Calculated properties

| Compound | System | Method | Remark | Result |
|---|---|---|---|---|
| an O vacancy near the interface of amorphous ZrO2 on amorphous SiO2 | 0.6 Å into the amorphous ZrO2 from interface 2, at a site bonded to 1 Si + 2 Zr, Fermi level at the VBM of amorphous ZrO2, against O2 molecules | HSE06 | one site in one model; the defect moves or rebonds away from this site; a lower structure may be missing; not checked against measurements | formation energy of the defect with charge q = +2 -2.64 eV |
| gas-phase dissociative ionization e⁻ + HfCl2(OiPr) → HfCl(OiPr)⁺ + Cl + 2 e⁻ | - | CCSD(T)//ωB97X-D3(BJ) | not checked against measurements | E_th (thermochemical, 0 K) 11.85 eV |
| I/Rh(111) with 1.3 I atoms nm⁻² adsorbed on the originally clean surface | reaction HI(g) → I(surface) + 1/2 H2(g), lateral cell area of 0.75 nm² | r2SCAN+rVV10 | this method missed its lab check; its electronic state is in doubt; r2SCAN+rVV10's magnetism here may be an artefact | mean energy of reaction for building up this coverage from zero -2.47 eV |
| Si(110) with a single hydrogen atom chemisorbed on each first-layer silicon atom | etch step H2O2(g) → H2O (near the surface, with no covalent bond to it) + O (on the site's own Si and its neighbour Si), with the surface's Si-Si parted (the first reaction of H2O2 near the Si-Si back bond of (*Si)(*SiH)2SiF), periodic slab with a lateral area of 1.25 nm² | HSE06-D3(BJ)//r2SCAN+rVV10 | a structure isn't fully relaxed; its k-points omit Γ, so the gap may be too wide | calculated E_g of the thin slab at the TS, surface states included 1.19 eV |
| pristine C54 TiSi2(001) | C atom (bonded to O and Mo, and to Ti of the surface) of intact adsorbed Mo(CO)6, at a coverage of 0.64/nm² | RPBE ΔSCF on r2SCAN+rVV10 geometries | not checked against measurements; the thin slab distorts; the surface is metastable, as it has a lower form; at best metastable, as a reacted form is lower | C 1s core-level shift (work function of the adsorbate-free surface added) with respect to C bound to O and Mo in gaseous molybdenum hexacarbonyl -3.95 eV |
| amorphous oxide with a metal composition of In:Ga:Zn = 2:1:2 | Zn atom (bonded to 5 O at 1.91 to 2.22 Å), quenched structure 6, no defects | r2SCAN with semicore states | such values missed their lab check; a learned potential made the glass | QCC C_Q for Zn-67 29.5 MHz |
| α-cristobalite SiO2(101) surface with 4.9 single silanol groups per nm² | band of the Si-O stretch of OH bonded to Si (mixed with the bend of OH bonded to Si; motion of the slab's own bonds; the lower in wavenumber of 2 such; 2 modes per cell) at the reacting site before the step O-SiMe3* + AlMe2(OiPr) → O-AlMe(OiPr)* + SiMe4 (earlier: SiMe3(NMe2) binds at O-H and loses NMe2 as HNMe2), lateral cell size 1.6 nm² | r2SCAN+rVV10 | such values missed their lab check in r2SCAN+rVV10 | intensity-weighted mean harmonic frequency 907 1/cm; harmonic wavenumber with deuterium substituted for hydrogen 883 1/cm |
| O-deficient site (V_O) with 2 F added, close to the a-HfO2/a-SiO2 interface | z = 2.0 Å into amorphous HfO2, with z = 0 at interface 1 | r2SCAN | one site in one model; the defect moves or rebonds away from this site; a lower structure may be missing; not checked against measurements | binding energy (positive if bound) relative to 2 separate atoms of interstitial F 4.7 Å into the amorphous HfO2, Fermi level at the VBM of amorphous HfO2 2.73 eV; binding energy (positive if bound) relative to 2 separate atoms of interstitial F 4.7 Å into the amorphous HfO2, Fermi level at mid-gap of amorphous HfO2 2.17 eV |